First-principles data

HSE06 hybrid DFT run on monoclinic Zn2Hg3Cd2Te7 [Cm, No. 8], V(Te)^{0} (site 2 of 7), 42-atom cell (remark: doubtful) finished: theoretical widest gap near the Fermi level = 0.366 eV
HSE06 hybrid DFT run on tetragonal ordered Mg0.4Cd0.6Se [I-4m2, No. 119], As(Se) (site 1 of 3), 1 in 25 finished: theoretical widest gap near the Fermi level = 1.904 eV, theoretical gap between filled and empty levels = 0.000 eV